DFT results

A P_O center in RaPdO2 (Cmcm) (1 in 16) was studied in mBEEF (remark: doubtful), where its theoretical width of the largest electronic gap close to EF equals 0.598 eV. Within HISS, a ScCuSe2(11-20) slab (P3m1) (7.8 Å film) is found to have an IP of 6.1 eV. RuWO5 (Amm2) was studied in DFT (PBEsol), where its lowest optical-branch frequency at the BZ center (negative for an imaginary mode) equals 65.33 cm-1. A V_La⁰ center in ordered LaCd0.5Zn0.5AsO (P-4m2) (32-atom cell) was studied in GAM, where its theoretical width of the largest electronic gap close to EF equals 1.194 eV and its theoretical highest occupied to lowest unoccupied eigenvalue gap equals 0.000 eV. Within DFT-LDA, the (100) surface of Ca6AgGa5 (Cmmm) (7.7 Å film) (remark: doubtful: the cells may differ in a second way, such as a distortion that only some of them made, so their differences needn't come from the stated change) is found to have a mean density of states in a window of roughly ±0.2 eV centred on EF of 0.674 states/eV per atom. A Mg_In center in PtIn2 (Fm-3m) (1 in 16) was studied in HSE06 hybrid DFT, where its mean density of states in a window of roughly ±0.4 eV centred on EF equals 0.354 states/eV per atom. CaAu2AgAl2 (P-3m1) was studied in SevenNet-0 (machine-learned potential), where its volume equals 20 Å^3/atom. Within r2SCAN meta-GGA, a V_Hg⁰ center (site 3 of 7) in ordered Cd0.125Hg0.875S0.5Se0.5 (Pm) (32-atom cell) is found to have an average displacement of first-nearest-neighbor atoms away from the defect site of -0.179 angstrom and a largest host-atom relaxation distance of 0.268 angstrom. Within HSE06 hybrid DFT, the (10-10) surface of ZrCuAl (P-62m) (22.7 Å film) (remark: doubtful: it includes the strain energy of another functional's geometry) is found to have a surface formation energy of 2.2 J/m2. A Ga_Sn center in Mg3RuPd2Sn3 (P-62m) (1 in 9) was studied in TM, where its mean density of states in a window of roughly ±0.4 eV centred on EF equals 0.421 states/eV per atom. An I_Br⁰ center in Cs2PdI2Br4 (I4/mmm) (36-atom cell) was studied in PBEsol+DMFT, where its largest long-lived d-shell local moment in the paramagnetic state equals 0.020 μB and its instantaneous d-shell moment (maximum over sites) equals 0.864 μB. Cu substituting for Pt (site 2 of 3) in Sr2Pt4Zn3Al (P-4m2) (5% Cu) was studied in DFT-LDA, where its mean density of states in a window of roughly ±0.4 eV centred on EF equals 0.356 states/eV per atom. Y substituting for Sc (9-fold site) in Sc4N2Te3 (Pnma) (1 in 16) was studied in GW (G₀W₀@r2SCAN), where its theoretical width of the largest electronic gap close to EF equals 2.209 eV and its theoretical highest occupied to lowest unoccupied eigenvalue gap equals 2.209 eV. a Ru2CoNi2Al5(110) slab (P4/mmm) (4.2 Å film) was studied in r2SCAN meta-GGA, where its avg. NN distance rNN equals 2.469 angstrom, its film thickness t from the outermost nuclear positions equals 2.278 angstrom and its separation of the closest pair of atoms equals 2.432 angstrom. Within DFT (PBEsol), a TiCoGa2(001) slab (Cmcm) (12.3 Å film) is found to have a work function Φ of 4.3 eV. A V_Cl⁰ center (site 2 of 2) in LaHCl2 (R3m) (28-atom cell, from the pure elements) was studied in rVV10, where its E_form equals 4.5 eV. Within HSE06 hybrid DFT, an AlTiTaO6(100) slab (P4_2nm) (4.6 Å film) is found to have a theoretical smallest direct gap of 4.977 eV. a ZnAl4As4Se(11-20) slab (R3m) (4.0 Å film) was studied in r2SCAN meta-GGA, where its electron affinity χ equals 3.5 eV. Within HSE06 hybrid DFT, MgCaO2 (Pmmn) is found to have a theoretical energy band gap of 5.9 eV. Within HSE06 hybrid DFT, a F_i⁰ center in Rb2KPdF6 (I4/m) (30-atom cell) is found to have a mean density of states in a window of roughly ±0.4 eV centred on EF of 0.268 states/eV per atom. an ordered Ge0.5Si0.5O2(001) slab (P2_1/c) (9.4 Å film) was studied in HSE06@PBE, where its IP equals 8.5 eV. Within r2SCAN meta-GGA, a Mg_Al⁰ center in CaMgAl (C2/m) (36-atom cell, from the pure elements) is found to have an E_form of 0.3 eV. A 2D slab of CaTlTeI (R3m) (1 layer) was studied in rVV10, where its theoretical energy band gap equals 2.2 eV. A V_Lu⁰ center in Lu2TiO5 (C2/c) (32-atom cell, from the pure elements) was studied in r2SCAN meta-GGA, where its E_form equals 13.1 eV.